Computed values

Compound & System & Theory & Remark & Result \\
\hline
amorphous Si2N2O with 1.7 NH2, 3.4 OH and 3.4 NH per nm² & reaction O-H* + Ru(PhEt)(Et-chd) → O-Ru(PhEt)(Et-chd·H)* (Ru(PhEt)(Et-chd) = (1-ethyl-1,4-cyclohexadiene)(ethylbenzene)ruthenium), 1.18 nm² cell & optB88-vdW//r2SCAN+rVV10 & r2SCAN+rVV10 missed its lab check on barriers; a lower path may exist; its edge-sharing tetrahedra may be unusually reactive; one patch of a glass that a learned potential made; the slab has a lower form & activation energy E$_{a}$ referenced to the adsorbed state 1.53 eV; transition-state level, with the zero of energy at the separated reactants 0.36 eV \\
pristine W(110) & reaction CH3S* + H2O → MeSH + OH* at a full inhibitor layer of methanethiol (bound by MeSH → CH3S* + ½ H2; 8.1 per nm²), 1.48 nm² cell & optB88-vdW//r2SCAN+rVV10 & r2SCAN+rVV10 missed its lab check on layers' densities and losses; a higher saddle may lie on the way; other bonds change too & activation energy E$_{a}$ referenced to the adsorbed state 1.56 eV; transition-state level, with the zero of energy at the separated reactants 1.28 eV \\
clean distorted cubic-phase TaN(100) & reaction MoOF4 → MoF4* + O*, 1.54 nm² cell & rev-vdW-DF2//r2SCAN+rVV10 & r2SCAN+rVV10 missed its lab check on barriers; a lower path may exist; a structure isn't fully relaxed; its electronic state is in doubt; the ideal slab's distortion is peculiar to this cell & activation energy E$_{a}$ referenced to the adsorbed state 1.35 eV; transition-state level, with the zero of energy at the separated reactants -4.24 eV \\
Cu2O(100) with 5.6 bridging OH per nm² (a model of copper's native oxide), carrying the product of O-H* + Ru(EtCp)(dmpd) → O-Ru(EtCp)* + Hdmpd & reaction Ru(EtCp)* + H2 → RuH(EtCp)* + H* (with that H on an atom that held the fragment), 1.43 nm² cell & rev-vdW-DF2//r2SCAN+rVV10 & not checked against measurements; the precursor's own reaction is doubtful & activation energy E$_{a}$ referenced to the adsorbed state 1.00 eV; transition-state level, with the zero of energy at the separated reactants 0.91 eV; energy of the adsorbed products relative to the separated reactants, with surface annealing -0.05 eV \\
hydroxylated monoclinic ZrO$_{2}$ ($\bar{1}$11) surface, 4.5 bridging OH/nm², with the reaction product of O-H* + MoOF$_{4}$ → O-MoOF$_{3}$* + HF & reaction MoOF3* + H2 → MoHOF2* + HF, 1.33 nm² cell & r2SCAN+rVV10 & not checked against measurements; includes a rearrangement of the surface; the saddle may be that of another motion & activation energy E$_{a}$ referenced to the adsorbed state 1.35 eV \\
amorphous Ta2O5 with 4.7 OH per nm², carrying the product of O-H* + MoOF4 → O-MoOF3* + HF & reaction MoOF3* + H2 → MoHF3(OH)*, 1.27 nm² cell & r2SCAN+rVV10 & not checked against measurements; one patch of a glass that a learned potential made; the precursor's own reaction is doubtful; the slab has a lower form & activation energy E$_{a}$ referenced to the adsorbed state 2.25 eV; transition-state level, with the zero of energy at the separated reactants 2.19 eV; reaction energy from the separated reactants to the adsorbed products 1.08 eV \\
bare CoSi2(111), ending in a Si-Co-Si trilayer & reaction C5H14NSi* → CH3* + C4H11NSi* at a full inhibitor layer of (dimethylamino)trimethylsilane (bound by SiMe3(NMe2) → SiC5H14N* + H*; 2.7 per nm²), 1.10 nm² cell & RPBE//r2SCAN+rVV10 & r2SCAN+rVV10 missed its lab check on layers' densities and losses & energy barrier 2.95 eV \\
TiN(111) terminated by a full O overlayer where the next N plane would sit, with one H per three O & reaction O-H* + Ru(acac)2(CO)2 → O-Ru(acac)(CO)2* + Hacac (Ru(acac)2(CO)2 = bis(acetylacetonato)dicarbonylruthenium), 1.62 nm² cell & RPBE//r2SCAN+rVV10 & r2SCAN+rVV10 missed its lab check on barriers; from a constrained structure, not a true saddle; its electronic state is in doubt & activation energy E$_{a}$ referenced to the adsorbed state 0.18 eV; transition-state level, with the zero of energy at the separated reactants 1.27 eV \\
methylated amorphous SiO2 (a model of SiOCH), with 2.8 Si-CH3 and 1.4 OH per nm², carrying the product of O-H* + Mo(MeCp)(CO)2(NO) → O-Mo(CO)2(NO)* + MeCpH & reaction Mo(CO)2(NO)* + H2 → MoH(CO)2(NO)* + H* (with that H on an atom that held the fragment), 1.45 nm² cell & HSE06-D3(BJ)//r2SCAN+rVV10 & not checked against measurements; one patch of a glass that a learned potential made; the slab may have a lower form & activation energy E$_{a}$ referenced to the adsorbed state 0.87 eV; transition-state level, with the zero of energy at the separated reactants 0.83 eV; reaction energy from the separated reactants to the adsorbed products 0.63 eV \\
β-Si3N4(0001) with 6.0 OH and 6.0 NH per nm², carrying the product of Mo(cht)(CO)3 → Mo(cht)(CO)2* + CO & reaction Mo(cht)(CO)2* + H2 → Mo(cht)(CO)2(H2) (which leaves the surface), 1.50 nm² cell & ωB97M-V//r2SCAN+rVV10 & not checked against measurements; the precursor's own reaction is doubtful; the slab has a lower form & activation energy E$_{a}$ referenced to the adsorbed state 0.64 eV; transition-state level, with the zero of energy at the separated reactants 0.55 eV; reaction energy from the separated reactants to the adsorbed products -0.04 eV; energy of the separated products relative to the separated reactants 0.71 eV; product desorption energy 0.75 eV \\
Si(100)-(2×1), with one H on each dimer atom, carrying the product of Si-H* + Mo(NMe2)4 → Si-Mo(NMe2)3* + HNMe2 & reaction Mo(NMe2)3* + H2 → MoH(NMe2)2* + HNMe2, 1.18 nm² cell & rev-vdW-DF2//r2SCAN+rVV10 & not checked against measurements; a lower path may exist; the precursor's own reaction is doubtful & activation energy E$_{a}$ referenced to the adsorbed state 1.13 eV; transition-state level, with the zero of energy at the separated reactants 0.87 eV \\
amorphous MoO3 with 4.1 OH per nm² (a model of molybdenum's native oxide), carrying the product of O-H* + Ru(tmm)(CO)3 → O-Ru(CO)3(tmm·H)* & reaction Ru(CO)3(tmm·H)* + H2 → Ru(CO)2(tmm·H)(H2)* + CO, 1.46 nm² cell & rev-vdW-DF2//r2SCAN+rVV10 & not checked against measurements; one patch of a glass that a learned potential made; the ligand could probably leave far faster unaided & activation energy E$_{a}$ referenced to the adsorbed state 1.59 eV; transition-state level, with the zero of energy at the separated reactants 1.36 eV \\
pristine (110) surface of NiAl & reaction MoOCl4 → MoOCl3* + Cl*, 0.92 nm² cell & rev-vdW-DF2//r2SCAN+rVV10 & r2SCAN+rVV10 missed its lab check on barriers & activation energy E$_{a}$ referenced to the adsorbed state 0.01 eV; transition-state level, with the zero of energy at the separated reactants -2.77 eV \\
pristine Pt(111) & reaction [C4H7O]* + MoCl5 → Cl* + [C4H7O]MoCl4* at a full inhibitor layer of butanal (bound by butanal → C4H7O* + ½ H2; 5.4 per nm²), 1.67 nm² cell & r2SCAN+rVV10 & not checked against measurements; an unconfirmed saddle; the adsorbed precursor is ionized, so this holds only at about one per cell; the reference layer relaxed to a lower form & activation energy E$_{a}$ referenced to the adsorbed state 1.47 eV \\
a-Al$_{2}$O$_{3}$ (7.2 OH/nm²) & reaction SiPh(OMe)3 → SiPh(OMe)2* + OMe* (with one of the surface's OH pulled off it and onto the Si, so that the unit has no bond to the surface; SiPh(OMe)3 = trimethoxy(phenyl)silane), 2.22 nm² cell & HSE06-D3(BJ)//r2SCAN+rVV10 & r2SCAN+rVV10 missed its lab check on barriers; a higher saddle may lie on the way; one patch of a glass that a learned potential made; the slab has a lower form & activation energy E$_{a}$ referenced to the adsorbed state 1.16 eV; transition-state level, with the zero of energy at the separated reactants -0.54 eV \\
a-HfO$_{2}$ (6.7 OH/nm²) & reaction C6H6O3P* + H* → C6H6 + HO3P* at a full inhibitor layer of phenylphosphonic acid (bound by PhPO3H2 + OH* → PC6H5O3* + H* + H2O; 3.3 per nm²), 1.19 nm² cell & ωB97M-V//r2SCAN+rVV10 & r2SCAN+rVV10 missed its lab check on layers' densities and losses; one patch of a glass that a learned potential made & energy barrier 2.71 eV \\